DFT results

the gas-phase ligand exchange SiH3I + BH3 → SiH4 + BH2I by ωB97X-D3(BJ) -> reaction entropy at 298 K and 1 bar -0.4 J/(mol K), zero-point contribution to the reaction enthalpy -0.4 kJ/mol